Calculated properties

Compound; Space group; Theory; Average Bi Bader charge [e]; Average Ir Bader charge [e]; Average O Bader charge [e]
IrBi2O6; P4_2/mnm; r2SCAN; 2.12; 2.11; -1.06